Simulation summary

CaMgO2 (P4/nmm) by HSE06 => computed band gap 4.37 eV
triclinic Mg₆O₃SSe₂ (#1), pressure: 6 GPa by evGW0@r²SCAN => computed band gap 4.96 eV